DFT results

Formula & Space group & Case & Theory & Result \\
\hline
ZrAgAl & Cmcm, #63 & (010) face, t_film = 8.0 Å & r2SCAN+SOC & work function φ 4.5 eV \\
Tl5Br4I & I4/mmm & (110) surface, 13.3 Å film & DFT-PBEsol & surface energy σ 0.1 J/m2 \\